Computed values

r²SCAN+rVV10 run on InGa₃Se₄, Al at the Ga position (site 3 of 3) in a sheet, site fraction 1/12 finished: substitution energy = -0.42 eV
r2SCAN run on La2Sc3 (space group R-3m), Zr substituting for Sc (next to 3 La and 9 Sc), 1 in 21 finished: substitution energy = 0.13 eV
HSE06 run on FeCo₂NiB₄ (space group Pm, No. 6), Ga at the B position (site 3 of 4), site fraction 1/16 finished: substitution energy = 2.89 eV
r²SCAN+rVV10 run on Pt2Al3 (space group P-3m1), Ti substituting for Pt, 1 in 18 finished: substitution energy = 3.99 eV
vdW-DF-C09 run on LaPtAs (space group P-6m2), Ba substituting for La, 1 in 12 (remark: doubtful: it includes the strain energy of another functional's geometry) finished: substitution energy = 0.83 eV
HSE06 run on Pb6Se5 (space group C2/m), Ga substituting for Pb (site 2 of 2), 1 in 18 (remark: doubtful: it includes the strain energy of another functional's geometry) finished: substitution energy = 0.39 eV
r2SCAN run on L12 TaCo₃, Cr at the Co position, site fraction 1/24 (remark: doubtful: the cells may be in different spin or electronic states, so their differences needn't come from the stated change) finished: substitution energy = -0.02 eV
PBEsol run on Au (space group Fm-3m, No. 225), substitutional Zr impurity, site fraction 1/27 (remark: doubtful) finished: substitution energy = -1.59 eV
HSE06 run on Ta2NbMo5 (space group I4/mmm), Sc substituting for Nb, 1 in 4 finished: substitution energy = 1.58 eV
PET-OMat-S+D3(BJ) (machine-learned potential) run on Hg5SeTe4 (space group Cm), Cd substituting for Hg (site 5 of 5), 1 in 15 finished: substitution energy = -0.50 eV
r²SCAN+SOC run on AuCu₄Zn₄ (space group I4/mmm, No. 139), In at the Zn position, site fraction 1/12 (remark: doubtful: it includes the strain energy of another functional's geometry) finished: substitution energy = 0.55 eV
r2SCAN run on ilmenite LiNbO₃, Fe at the Li position, site fraction 1/8 (remark: doubtful: the run may have ended in a false, metastable or unconverged electronic or spin state) finished: substitution energy = 3.49 eV